{"formula": "cubic C (carbon)", "sg": "Fd-3m", "case": "Ru at a substitutional site, charge -1, spin 1/2, about C3v symmetry, nucleus: C with 4 C at 1.54 to 1.56 Å, 3.1 Å from the atom with the most spin, mean of 3 alike", "xc": "PBEsol on HSE06 geometries", "isotropic ¹³C hyperfine coupling constant [MHz]": 9.77, "dipolar ¹³C hyperfine coupling constant T (A∥ = a_iso + 2T) [MHz]": 0.45, "integrated spin magnetization in the atom's Voronoi volume [electrons]": 0.004}
{"formula": "MoC", "sg": "P-6m2", "case": "Cd migration by the vacancy mechanism, on C's site, paired with a vacancy of C", "xc": "RPBE on r2SCAN geometries", "remark": "the same calculation in r2SCAN missed its lab check; an upper bound", "diffusion activation energy at constant vacancy concentration [eV]": 1.78}
{"formula": "hexagonal GaN (gallium mononitride)", "sg": "P6₃mc", "case": "primary knock-on nitrogen atom, wurtzite-type, 192-atom supercell at 0 K, recoil atom 4-fold coordinated by Ga, moving toward one bonding partner ~3° off their bond axis, 3° from head-on with a bonding partner, polar angle 71° from c, Ga atom 1.9 Å along the launch line and 0.1 Å off it", "xc": "r2SCAN molecular dynamics", "maximum kinetic energy of any atom other than the PKA at a recoil energy of 11.9 eV [eV]": 4.3, "maximum kinetic energy of any atom other than the PKA at a recoil energy of 14.3 eV [eV]": 5.4, "maximum kinetic energy of any atom other than the PKA at a recoil energy of 17.2 eV [eV]": 6.7, "maximum kinetic energy of any atom other than the PKA at a recoil energy of 20.6 eV [eV]": 8.3, "maximum kinetic energy of any atom other than the PKA at a recoil energy of 24.8 eV [eV]": 10.3, "maximum kinetic energy of any atom other than the PKA at a recoil energy of 27.1 eV [eV]": 11.4}
{"formula": "HfO2", "sg": "Pca21", "case": "Ta on Hf's site next to Zr on Hf's site, charge -1, spin 1, about C1 symmetry, nucleus: O with 2 Hf at 2.08 to 2.09 Å and 1 Ta at 2.12 Å, 2.12 Å from the atom with the most spin", "xc": "DD-PBE0 on HSE06 geometries", "remark": "the electron may be partly the host's own", "isotropic part of the ¹⁷O hyperfine tensor [MHz]": 3.52, "anisotropic ¹⁷O hyperfine coupling constant b (A∥ = a + 2b) [MHz]": 1.19, "oxygen-17 quadrupole coupling constant (QCC) [MHz]": 2.06, "integrated spin magnetization in the atom's Voronoi volume [electrons]": 0.067}
{"formula": "bare rutile GeO2(110)", "case": "ordered monolayer of the sulfonic acid C8H18O3S (R-SO3H → RSO3* + H*, R = octyl, H* on a surface anion), 2.8 molecules per nm², 1 per cell", "xc": "optB88-vdW on rev-vdW-DF2 geometries", "remark": "this kind of calculation missed its lab check; sensitive to the slab's thickness; such changes were mostly too negative", "surface-dipole contribution to the work function change on coating (vacuum-level step, no band bending) [eV]": -1.87}
{"formula": "Si (elemental silicon)", "case": "Se at a substitutional site paired with Pt at a substitutional site, charge +1, spin 1/2, about C1 symmetry, nucleus: Si with 4 Si at 2.35 to 2.36 Å, 5.97 Å from the atom with the most spin", "xc": "r2SCAN on HSE06 geometries", "remark": "sensitive to the k-mesh; rough, as it's sensitive to the k-mesh; the isotropic part lacks core polarization", "A_iso(²⁹Si) [MHz]": -26.5, "axial component b of the ²⁹Si hyperfine tensor (A∥ = a + 2b) [MHz]": -3.63}
{"formula": "AlN(10-10), with one NH2 on each top Al and one H on each top N", "case": "band of the N-C stretch of CH2 bonded to C and N (mixed with the N-C stretch of CH3 bonded to N; 2 modes per cell) at the reacting site after the step N-H* + Hf(NEtMe)4 → N-Hf(NEtMe)3* + HNEtMe, 0.9 nm² cell", "xc": "r2SCAN+rVV10", "remark": "noisy force constants; the product may have lower forms", "Cartesian force constant of the bonded pair projected onto the bond axis [eV/Å²]": 18.3, "portion of the band attributable to the stated motion [%]": 38}
{"formula": "the reaction TaCl5* → TaCl4* + Cl* on Si-terminated TaSi2(10-12) precovered with 3.9 N(CH3)2 per nm²", "case": "1.53 nm² cell", "xc": "harmonic transition-state theory on RPBE//rev-vdW-DF2", "remark": "the layer rearranges into a higher form than its reference, and a lower one may exist; the barrier may be far too high, as the top wasn't joined to the reactant; no saddle, as the path falls straight to the products; may be too fast, as any rise to the separated fragments isn't counted; the reactant is unbound in this method, so this means little", "decadic logarithm of the forward rate coefficient in s⁻¹ at 200 °C": -25.4, "decadic logarithm of the forward rate coefficient in s⁻¹ at 300 °C": -19.0, "decadic logarithm of the forward rate coefficient in s⁻¹ at 400 °C": -14.5}
{"formula": "w-ZnO:Be with Be at 25% of cation sites", "case": "(0001) layer, -1% biaxial strain, one quasi-random Zn₃₆Be₁₂O₄₈ structure, lowest polarization-inversion path found with no constraint on the path, 48 formula units", "xc": "LDA", "remark": "not checked against measurements", "ferroelectric switching energy barrier [meV per formula unit]": 58.0}
{"formula": "H interstitial in amorphous In-Sn-O (In:Sn = 1:1)", "case": "charge -1, hydroxyl O bonded to In at 2.14 and 2.26 Å and Sn at 2.32 Å, next O at 2.14 Å from H", "xc": "r²SCAN", "remark": "a learned potential made the glass; this method's wavenumbers just missed their lab check", "O-H stretching mode frequency (harmonic) [cm-1]": 3520, "O–H bond length [angstrom]": 0.979, "Bader atomic charge of H [e]": 0.61}
{"formula": "Si–O bond scission in aqueous Si(OSiH₃)₃-OH, a molecular model of SiO₂, by H2O with the aid of NH₃", "case": "3 extra explicit H2O, [etchant] = 1 M, associative pathway", "xc": "ωB97M-V/C-PCM//B3LYP-D4", "remark": "this method missed its lab check; a structure keeps a stray imaginary mode", "ΔG(separated reactants → adduct IM3) at 25 °C [kJ mol⁻¹]": 59.4}
{"formula": "H_i in the interfacial region of Si₃N₄ on Si(111)", "case": "site in a-Si₃N₄ at 1.3 Å from interface no. 2, coordinated by 1 N in the +1 state and by 1 N in the -1 state", "xc": "HSE", "remark": "one site in one model; its rebonding leaves an atom further out short of a bond; the H stays a proton, with its electrons on the stack's own atoms", "net magnetic moment (spin only) in charge state 0 [μ_B]": 1, "shortest bond distance from the H atom, to a neighbouring N, charge state 0 [angstrom]": 1.013, "Q(H) from IAO analysis, charge state 0 [e]": 0.31, "Hirshfeld spin on the main spin-bearing atom, Si, q = 0 [μ_B]": 0.44}
{"formula": "gas-phase formation of InClF₂ and SiCl₃F from InF₃ and SiCl₄ via ligand exchange", "xc": "transition-state theory with Eckart tunneling on r2SCAN-D4//ωB97X-D3(BJ)", "remark": "not checked against measurements; part of the path wasn't followed, so the barrier may be higher; overstated, as the saddle lies below the reactants", "log10 rate constant (cm3 molecule-1 s-1, 100 °C, high-P limit)": -11.0, "log10 rate constant (cm3 molecule-1 s-1, 200 °C, high-P limit)": -11.7, "log10 rate constant (cm3 molecule-1 s-1, 300 °C, high-P limit)": -12.1, "log10 rate constant (cm3 molecule-1 s-1, 400 °C, high-P limit)": -12.4}
{"formula": "hydroxylated wurtzite ZnO(10-10) bearing terminal OH, bridging OH and H₂O at 3.0, 3.0 and 3.0 per nm² respectively", "case": "C atom (in CHO2; bonded to H and 2 O) of reacted HCOOH (split into CHO2 (on Zn) and H (on O)), surface coverage 0.75 nm⁻²", "xc": "r2SCAN ΔSCF on r2SCAN+rVV10 geometries", "remark": "not checked against measurements; other products may be lower", "initial-state C 1s binding-energy shift referenced to C with one H and 2 O neighbors in gas-phase HCOOH [eV]": -0.46}
{"formula": "the reaction Al(CH3CH(CH2)CH3)2(Cp)* → Al(CH3CH(CH2)CH3)2* + (Cp)* on Al-terminated RuAl(100)", "xc": "harmonic transition-state theory on optB88-vdW//rev-vdW-DF2", "remark": "the same calculation in rev-vdW-DF2 missed its lab check on barriers; an adsorbate's ring lies on the surface, and has nearly left its metal; no saddle, and the path may rise further", "decadic logarithm of the forward rate coefficient in s⁻¹ at 200 °C": 11.6, "decadic logarithm of the forward rate coefficient in s⁻¹ at 300 °C": 11.7, "decadic logarithm of the forward rate coefficient in s⁻¹ at 400 °C": 11.8}
{"formula": "polar Pca2₁ Hf₀.₂₅Zr₀.₇₅O₂ containing Sr on 3.12% of cation sites together with compensating O-site vacancies on 1.56% of O sites", "case": "zero stress, single Zr₂₄Hf₇SrO₆₃ SQS, lowest-energy unconstrained switching path found, 32 f.u. reversed", "xc": "r2SCAN+rVV10", "volume per cation at the transition state [Å^3]": 34.04, "theoretical E_g (at the transition state) [eV]": 4.30}
{"formula": "shorted capacitor of wurtzite Al0.67Sc0.33N (0001) on Pt(111) and under W-ended WN(0001)", "case": "8 cation planes thick, ordered alloy with zigzag chains of the rarer cation, fcc Pt and NiAs-type WN strained to fit the film, abrupt single-domain model, polarized toward the top interface", "xc": "spin-polarized r2SCAN+rVV10 on geometries relaxed without spin", "remark": "the same calculation in HSE06 missed its lab check", "φ_Bn at the interface where P points from the electrode into the film [eV]": 1.81, "electron barrier height for polarization directed toward the interface [eV]": 1.51, "Φ_p (P pointing away from the interface) [eV]": 1.42, "Φ_p (P pointing toward the interface) [eV]": 1.73}
{"formula": "near-interfacial C-on-O defect (H added) in Al₂O₃ (amorphous) on In₂O₃(001) (bixbyite)", "case": "6.2 Å deep in bixbyite-phase In₂O₃, relative to interface 1", "xc": "TASK", "remark": "one site in one model; shallow levels aren't counted; the passivant doesn't stay bonded at the defect; includes a wider rearrangement of the stack; its depth differs with its charge", "equilibrium charge state (E_F at the VBM of bixbyite-phase In₂O₃) [e]": 7, "stable charge state with the Fermi level at the conduction band minimum of bixbyite In₂O₃ [e]": -1}
{"formula": "amorphous 3:1:2 indium-gallium-zinc oxide", "case": "metal with a share of the trapped electrons at an O vacancy holding one H (charge -1; with two electrons trapped on metals)", "xc": "LAK ΔSCF on r2SCAN geometries", "remark": "not checked against measurements; a learned potential made the glass; most sites may ionize in a larger cell; some sites aren't minima in HSE06; some sites include a lasting rearrangement of the glass; most sites are probably less stable than at charge +1", "intersite spread in the chemical shift of the In 3d photoelectron binding energy (1σ, restricted to the 28 sites where that atom is In) [eV]": 0.32}
{"formula": "Ge(GeH₃)(OH)₂-H + H₂O₂ reaction (Ge–H oxidation, aqueous, Ge cluster model)", "case": "extra explicit H2O: 3, etchant: 1 mol/L, reaction type: multistep oxidation", "xc": "ωB97M-V/SMD//B3LYP-D4", "remark": "this method missed its lab check", "reactant-complex free energy at 25 °C, referenced to the free reactants [kJ mol⁻¹]": 17.9, "Gibbs free energy of the intermediate (adduct) relative to the separated reactants at 25 °C [kJ mol⁻¹]": 87.9, "free energy of the second transition state (formation of the H-O bond with cleavage of the Ge-H and O-O bonds) with respect to the isolated reactants at 25 °C [kJ mol⁻¹]": 146.0, "Gibbs free energy of the product complex relative to the separated reactants at 25 °C [kJ mol⁻¹]": -362.9}
{"formula": "Al(CH3CH(CH2)CH3)2Cp adsorbed on Al/Cu-terminated η2-CuAl(001) (axes b < c < a)", "xc": "rev-vdW-DF2", "remark": "an adsorbate's ring lies on the surface, and has nearly left its metal", "change in zero-point energy upon adsorption [eV]": -0.07, "Bader net charge Q_ads [e]": -1.55, "work function shift on adsorption at 1 adsorbate per 1.48 nm² [eV]": -0.26, "highest-frequency harmonic mode of the adsorbate [cm-1]": 3075}
{"formula": "α-cristobalite SiO₂(101) surface with 4.9 single silanol groups per nm²", "case": "F atom (bonded to Si of the surface) of reacted ClF3 (split into ClF2HO (with OH from the slab, with no bond to the surface) and F (on Si)), surface coverage 0.61 nm⁻²", "xc": "PBEsol ΔSCF on r2SCAN+rVV10 geometries", "remark": "not checked against measurements; other products may be lower", "ΔBE F 1s vs. gaseous ClF₃ reference averaged over 3 F atoms bonded to Cl [eV]": -0.75}
{"formula": "amorphous GeSe2", "case": "reaction Ge-Se + H2S → Ge-SH + H-Se of one molecule with one Ge-Se bond, at one 2.44 Å bond picked for a low transition state, with the attacked Ge bonded to 2 Se, and the leaving Se to 2 Ge at an angle of 94° to the bond, before the molecule comes", "xc": "r2SCAN+rVV10", "remark": "a learned potential made the glass", "QTAIM charge of the attacked Ge center [e]": 0.70, "q_Bader(leaving Se) [e]": -0.53}
{"formula": "reaction Ir(C2H4)2(acac)* → Ir(CH3C(O)CC(CH3)O)(C2H4)2* + H* on Ir(111) precovered with 5.0 C2H5 per nm²", "case": "1.61 nm² cell, acac: acetylacetonate", "xc": "harmonic transition-state theory on optB88-vdW//rev-vdW-DF2", "remark": "the same calculation in rev-vdW-DF2 missed its lab check on clean surfaces' barriers; the barrier may be far too high, as the top wasn't joined to the reactant; any barrier to entering the layer is left out; no saddle, as the path falls straight to the products; may be too fast, as any rise to the separated fragments isn't counted", "log₁₀ of the reaction probability per gas-surface collision at 300 °C, without blocking by the layer": -23.4}
{"formula": "orthorhombic diantimony triselenide", "case": "O dopant on a Se site, 4c Wyckoff site, 3 Sb neighbors, mean distance 2.76 Å", "xc": "HSE", "closest oxygen–antimony distance, charge state 0 [angstrom]": 2.01, "distance of the O atom from the lattice site, charge 0 [angstrom]": 0.70}
{"formula": "HfO₂-on-SiO₂ dielectric stack on the (001) surface of silicon", "case": "Hf atom (bonded to 5 O at 1.91 to 2.51 Å and 1 Si at 3.08 Å; 2.0 Å from the defect's centre; 0.7 Å into the amorphous SiO2 from the SiO2/HfO2 interface nearest the channel's lower face) at an O vacancy (charge 0; 2.6 Å into the amorphous SiO2 from the SiO2/HfO2 interface nearest the channel's lower face) in a stack", "xc": "HSE", "remark": "one small model of the interface", "ground-state IAO charge of Hf [e]": 1.50}
{"formula": "monoclinic B₄C (tetraboron carbide)", "sg": "Cm", "case": "interstitial Pt atom", "xc": "HSE", "remark": "a lower state may be missing; this method missed its lab check", "most positive thermodynamically stable charge state [e]": 2, "lowest thermodynamically stable charge state [e]": -2}
{"formula": "hydroxylated rutile SnO2(110), with 4.7 terminal OH and 4.7 bridging OH per nm²", "case": "reaction O-ZnEt* + H2O → O-Zn(OH)* + C2H6 (co-reactant's ligand exchange; following O-H* + ZnEt2 → O-ZnEt* + C2H6; the grafted Zn is bonded to one O and one OH of the surface), 1.29 nm² cell", "xc": "transition-state theory on HSE06-D3(BJ)//r2SCAN+rVV10", "remark": "r2SCAN+rVV10 missed its lab check on barriers; a lower path may exist; sensitive to the slab's thickness", "log10[k(300 °C)/s⁻¹], starting from the adsorbed state": 3.5, "log10[k(400 °C)/s⁻¹], starting from the adsorbed state": 4.9}
{"formula": "outward O diffusion at stepped Rh(211)", "case": "adsorbed oxygen at 5.6 atoms per nm² (4 per cell), only the most loosely bound atom below the surface, moving from its most favorable site between 2.15 and 4.3 Å deep to the most favorable one at most 2.15 Å deep", "xc": "r2SCAN+rVV10 + harmonic transition-state theory on rescaled rev-vdW-DF2 geometries and vibrations", "remark": "not checked against measurements; the slab may have a lower magnetic state", "common logarithm of the first-order rate constant (s⁻¹) at 200 °C": 0.7, "common logarithm of the first-order rate constant (s⁻¹) at 300 °C": 2.9, "common logarithm of the first-order rate constant (s⁻¹) at 400 °C": 4.4}
{"formula": "free-standing fluorite (Fm-3m) CeO₂(111) slab with 5 cation layers", "case": "51 Å² surface cell, 3 NH₃ added to each of the top and bottom faces", "xc": "PBEsol on r2SCAN+rVV10 geometries", "remark": "not checked against measurements", "surface formation energy (mean of both faces, relative to the crystal and free NH3 at 0 K) [J/m^2]": 0.36, "energy relative to bulk fluorite (cubic, Fm-3m) and molecular NH₃ at 0 K [meV per cation]": 113.9, "adsorption energy per NH₃ relative to the bare film (negative if favorable) [eV]": -0.498}
{"formula": "cubic BAs", "sg": "F-43m", "case": "interstitial Ar", "xc": "DD-RSH-CAM", "remark": "the carriers may be the host's own; a lower state may be missing; not converged with the cell's size; this method missed its lab check on levels", "ZPL of the conduction-band-to-defect transition (initial charge state +1) [eV]": 1.14}
{"formula": "PtAl2", "sg": "Fm-3m", "case": "antisite disorder, long-range order parameter 0.74, where 1 is ordered and 0 random", "xc": "r2SCAN on PBEsol geometries", "estimated relative weight of Al states in the Fermi-level PDOS [%]": 28, "estimated relative weight of Pt states in the Fermi-level PDOS [%]": 72}